Q: What does rev-vdW-DF2 give for InSnS3 in C2/m?
A: The enthalpy of formation is -0.49 eV per atom.

Task: estimate the DFT (PBEsol) result for ordered TiSe0.75S0.25 in C2, #5.
Answer: enthalpy of formation -1.33 eV per atom

Q: What does SevenNet-0 (machine-learned potential) give for Zr2Mn6B in Fm-3m?
A: The enthalpy of formation is -0.11 eV per atom.

Q: What does r2SCAN+rVV10 give for Bi1 Pb1 Te3 in P21/m, #11?
A: The enthalpy of formation is -0.25 eV per atom.

Task: estimate the rMS-RPBEl result for ordered CdPb2Se1.5S1.5 in P1, #1 (remark: doubtful: it includes the strain energy of another functional's geometry).
Answer: enthalpy of formation -0.41 eV per atom

Q: What does MACE-MPA-0 (machine-learned potential) give for Ta5Mo in P-3m1?
A: The enthalpy of formation is -0.05 eV per atom.

Q: What does DFT-LDA give for Ga2 Ge2 N1 Y2 in I4/mmm, #139 (remark: doubtful: it includes the strain energy of another functional's geometry)?
A: The enthalpy of formation is -0.70 eV per atom.

Q: What does SCAN+rVV10 give for Cs1 Fr1 H2 Pt1 in P4/mmm, #123?
A: The enthalpy of formation is -0.39 eV per atom.

Q: What does r2SCAN meta-GGA give for Ir1 O6 Pt1 Ra1 in P-31m, #162?
A: The enthalpy of formation is -1.26 eV per atom.

Task: estimate the HSE06 hybrid DFT result for Ta3Re4Si in Pmmm (remark: doubtful: it includes the strain energy of another functional's geometry).
Answer: enthalpy of formation -0.48 eV per atom

Task: estimate the r2SCAN meta-GGA result for Cu3 Ni1 Ta12 in I4/mmm, #139.
Answer: enthalpy of formation 0.07 eV per atom

Q: What does MACE-MPA-0 (machine-learned potential) give for Pt1 Sn1 Te6 Ti1 in R3, #146 (remark: doubtful: it includes the strain energy of another functional's geometry)?
A: The enthalpy of formation is -0.37 eV per atom.

Q: What does SevenNet-l3i5 (machine-learned potential) give for Co3 Mo1 Si2 in P4/mmm, #123?
A: The enthalpy of formation is -0.39 eV per atom.

Q: What does vdW-DF3-opt2 give for ZrTiS2 in Pmma?
A: The enthalpy of formation is -1.69 eV per atom.

Task: estimate the PET-OMat-S (machine-learned potential) result for ordered Ta1.5Nb1.5W2Mo2 in Amm2, #38 (Amm2 site ordering, fraction of unlike pairs = 67%).
Answer: enthalpy of formation -0.06 eV per atom

Q: What does DFT-LDA give for Ge2 La1 Ru2 Sr1 in P4mm, #99?
A: The enthalpy of formation is -0.59 eV per atom.

Task: estimate the r2SCAN meta-GGA result for Mn1 Ni5 P1 in P4/mmm, #123 (remark: doubtful: it includes the strain energy of another functional's geometry).
Answer: enthalpy of formation -0.35 eV per atom

Task: estimate the PET-OMat-S (machine-learned potential) result for Pt1 Si4 Zr4 in C2/m, #12.
Answer: enthalpy of formation -1.00 eV per atom

Q: What does DFT-LDA give for Cu1 Pd1 Sn6 in R-3, #148 (remark: doubtful: it includes the strain energy of another functional's geometry)?
A: The enthalpy of formation is -0.10 eV per atom.

Q: What does RPA@r2SCAN give for C1 Ga1 Ti2 in R3m, #160?
A: The enthalpy of formation is -0.76 eV per atom.

Q: What does MACE-MPA-0 (machine-learned potential) give for ordered Hg0.25Mg0.75S0.25Te0.75 in R3m, #160?
A: The enthalpy of formation is -0.79 eV per atom.

Task: estimate the DFT (PBEsol) result for Co7 Pd2 Y3 in R-3m, #166.
Answer: enthalpy of formation -0.25 eV per atom

Task: estimate the PET-OMat-S (machine-learned potential) result for ordered Zr0.75Ti0.25Se2 in Imm2, #44.
Answer: enthalpy of formation -1.13 eV per atom

Task: estimate the PET-MAD-S 1.6 (machine-learned potential) result for RhPd4Zn5 in P4/mmm.
Answer: enthalpy of formation -0.59 eV per atom

Task: estimate the r2SCAN meta-GGA result for Pt1 Ru1 Ta2 in Cmmm, #65.
Answer: enthalpy of formation -0.52 eV per atom

Q: What does DFT (PBEsol) give for LaPdAuSn2 in P4/nmm?
A: The enthalpy of formation is -0.79 eV per atom.

Q: What does PET-OMat-S (machine-learned potential) give for Al1 Co1 Mg2 in P63/mmc, #194?
A: The enthalpy of formation is -0.09 eV per atom.

Task: estimate the r2SCAN meta-GGA result for Au1 Fe1 Hf1 Si2 in I-4m2, #119.
Answer: enthalpy of formation -0.23 eV per atom

Task: estimate the DFT (PBEsol) result for Co2Ni3 in I4/mmm.
Answer: enthalpy of formation -0.01 eV per atom

Q: What does DFT (PBEsol) give for Ni1 P1 V6 in P-3, #147?
A: The enthalpy of formation is -0.43 eV per atom.

Q: What does DFT (PBEsol) give for Ir3 W2 Zn1 in P4/mmm, #123?
A: The enthalpy of formation is -0.30 eV per atom.

Q: What does DFT-LDA give for MnAgCuAl in F-43m (remark: doubtful: it includes the strain energy of another functional's geometry)?
A: The enthalpy of formation is 0.11 eV per atom.